Computed values

HSE06 run on chalcopyrite GaCuSe2 finished: calculated band gap = 1.41 eV; vs measured: band gap 1.6 eV
HSEsol run on Sn7Be16MoGe8As32 (P-4) finished: calculated band gap = 1.13 eV
HSE06 run on GeAs2 (Pbam) finished: calculated band gap = 1.30 eV; vs measured: band gap 1.06 eV (orthorhombic GeAs2 type)
HSE06 run on double perovskite TaAlSr2O6 finished: calculated band gap = 5.24 eV
G0W0 with spin-orbit coupling run on zinc beryllium telluride (ZnBe2Te3) (Cc) finished: calculated band gap = 2.90 eV
PBE0 run on Zr8CrSi7O32 (I-4) finished: calculated band gap = 4.33 eV
HSE06 run on cadmium beryllium selenide (Cd4BeSe5) (I-4) finished: calculated band gap = 1.93 eV
r²SCAN run on lutetium titanium oxide (Lu4Ti3O12) (P-1) finished: calculated band gap = 3.01 eV